According to RPBE, the (11-20) surface of InAlPSb [R3m] (4.2 Å film) (remark: doubtful: it includes the strain energy of another functional's geometry) has an E$_{surf}$ of 0.21 J m-2.

According to DFT-r2SCAN, a ZB gallium arsenide(110) slab (8.0 Å thick film) (remark: doubtful: it includes the strain energy of another functional's geometry) has an E$_{surf}$ of 0.71 J m-2. In the lab, it shows a surface energy of 0.76 J/m² ((110) face, fracture surface energy).

At the DFT-PBE level, HfSnO4 [P2/c] shows a volumetric mass density of 6.989 g/cc, a nearest-neighbor distance averaged over all atoms of 2.069 Å, a lattice constant a of 5.689 Å, a lattice parameter b of 5.687 Å, a unit-cell parameter c of 6.039 Å and a lattice angle β of the conventional cell of 118.5 °.

According to HSE06@PBE, rhombohedral sodium hexafluoroarsenate has a calculated largest energy gap near the Fermi level of 7.741 eV and a calculated E$_{gap}$ (HOMO-LUMO) of 7.741 eV.